DFT results

Calculations on Nb₃Cr₂ (space group P4/mmm, #123) with SCAN yield a density of states within about 0.2 eV of the Fermi level of 0.946 states/eV per atom.

With PBEsol, we obtain for Ir₅CoAl₄ (space group P4/mmm, #123) (at 20 GPa) a density of states within about 0.2 eV of the Fermi level of 0.489 states/eV per atom, a spin polarisation near the Fermi level of -57.56 % and a largest spin moment on one atom of 1.871 μB.